Computed values

Task: estimate the vdW-DF3-opt2 result for GaAg2BTe2Se2 [C2, monoclinic] (remark: doubtful: it includes the strain energy of another functional's geometry).
Answer: ΔH_mix relative to Ag2GaBSe4 (I-4) and Ag2GaBTe4 (I-4) 10.84 meV atom⁻¹